Simulation summary

When a (11-20) slab of TaCu [R-3m] (8.3 Å film) is calculated with RPBE (remark: doubtful), the mean density of states in a window of roughly ±0.2 eV centred on E_F is 0.863 states/eV per atom.